DFT results

compound & symmetry & system & functional & remark & result \\
\hline
NiBiTe & Pmn21 & (100) surface, 11.9 Å film & HSEsol & - & theoretical VBM–CBM gap 0.00 eV \\
ordered CdSe0.5Te0.5 & Cm, monoclinic & substitutional Bi impurity at the Se site (Bi_{Se}) (site 4 of 4), substitution level 1/8 & r²SCAN & - & cell length a 30.52 Å; b-axis lattice constant 4.539 Å; c 7.814 Å; average of the 4 shortest interatomic distances from the doping site 2.864 Å; relative change in volume per atom 1.732 % \\
intermetallic PdAu2Zn6(100) & C2/m, monoclinic & t_film = 4.2 Å & PET-MAD-S 1.6 (machine-learned potential) & - & surface formation energy 1.14 J m⁻² \\
tristrontium dibismuthide & R-3, rhombohedral & - & PET-OMat-S (machine-learned potential) & - & formation energy -0.89 eV per atom \\
BaPdSbO6 & P312 & (11-20) surface, 10.5 Å film & HSE & doubtful: it includes the strain energy of another functional's geometry & surface formation energy 0.82 J m⁻² \\
ordered TiTa0.5Nb1.5Mn3 & I4mm, tetragonal & - & MACE-MPA-0 (machine-learned potential) & - & volume per atom 14.1 Å³/atom \\
IrB & - & (11-20) film, about 14 Å thick, with Ni for the outermost Ir & GGA-PBEsol & - & mean NN distance 2.119 Å; vertical height h between the lowest and highest atoms 11.59 Å; shortest interatomic distance between a substituted site and the remainder of the film 1.964 Å \\
intermetallic MgYAuAg(110) & F-43m, cubic & t_film = 7.3 Å & HSE & - & vacuum work function 3.38 eV \\